C15 ZrMo2 (Fd-3m), (110) surface, ending in half a plane of Mo over ZrMo by r2SCAN meta-GGA => outer atoms move out from slab middle (Mo) -0.29 Å
Ag2Ga2Te3Se (C2), Se vacancy by r2SCAN+rVV10 with HSE06 band edges => zero phonon line (electron capture at charge 0) 0.79 eV, relaxation energy (electron capture at charge 0) 0.95 eV
GdGeKS4 (10-4) (P2_1, No. 4), terminated by K (out of K2Gd2), with S, a half-occupied layer of K2Gd2, Ge, 3 S, S, 3 S, Ge, KGd2 (out of K2Gd2) and Ge beneath, from the bulk band edges by r2SCAN+rVV10 => ionization energy 4.25 eV
Cu3Sb4Tb3 (I-43d, No. 220), Mg dopant on a Cu site by r2SCAN with HSE06 band edges (remark: further charges may be stable; 4f levels left out) => transition level above valence band (+1/0) 0.57 eV, transition level below conduction band (+1/0) 0.01 eV
O2Po (Fm-3m, No. 225), O vacancy by r2SCAN with HSE06 band edges => transition level above valence band (+2/0) 2.27 eV, transition level below conduction band (+2/0) 0.31 eV
monoclinic HfO2 (P2_1/c, No. 14), S dopant on an O site neighboring a W dopant on a Hf site by HSE06 hybrid DFT (remark: a level of S_O–W_Hf may be missing) => binding energy (positive if they attract) (Fermi level at mid-gap) 0.43 eV, binding energy (positive if they attract) (between neutral defects) 0.65 eV
Cs2N4NiO12 (010) (P-1, No. 2), terminated by a half-occupied layer of O, with a half-occupied layer of O, a half-occupied layer of O, N, a half-occupied layer of O and N beneath, from the bulk band edges by r2SCAN+U => ionization energy 7.35 eV
Bi10O24Se3 (C2, No. 5), Sn dopant on a Bi site, 4c site (0.24, 0.5, 0.82), in equilibrium with the host's decomposition products by r2SCAN with HSE06 band edges => formation energy with Fermi level at valence band top (charge -1) 3.49 eV
ordered Ba1.5Ca0.5Si (Ibam, No. 72), Ca vacancy by r2SCAN with HSE06 band edges (remark: further charges may be stable) => transition level above valence band (+3/-2) 0.09 eV, transition level below conduction band (+3/-2) 0.25 eV
Gd3NbO7 (Cmcm), (011) surface, ending in O over 2 O by r2SCAN meta-GGA => surface energy 0.84 J/m²
Y0.875Gd0.125NbO4 (C2/c, No. 15), configurationally random alloy by HSE06 hybrid DFT => computed band gap 5.23 eV
Al3As2CuSe2 (P-4m2, No. 115), Al-on-Cu antisite defect by r2SCAN with HSE06 band edges (remark: further charges may be stable) => transition level above valence band (+2/0) 1.52 eV, transition level below conduction band (+2/0) 0.51 eV
Hg4ZnTe5 (R3m), (01-12) surface, ending in Te over Hg, Te, Hg and Te by r2SCAN+rVV10 => work function 5.31 eV
Ag2GaMg (100) (Fm-3m, No. 225), MgGa-terminated, with 2 Ag beneath by r2SCAN meta-GGA => work function 3.71 eV
wurtzite CdSe (P63mc), N on Se's site by r2SCAN+rVV10 with HSE06 band edges (remark: further charges may be stable) => transition level above valence band (0/-1) 0.19 eV, transition level below conduction band (0/-1) 1.40 eV
AlN (P4_2/mnm, No. 136), Al vacancy by HSE06 hybrid DFT => transition level above valence band (-2/-3) 3.08 eV, transition level below conduction band (-2/-3) 2.12 eV